crystal & space group & functional & mean distance from Ti to its 3 nearest neighbours [Å] & mean distance from Cr to its 3 nearest neighbours [Å] \\
\hline
Ti7CrCN3 & C2 & GGA-PBEsol & 2.054 & 1.961 \\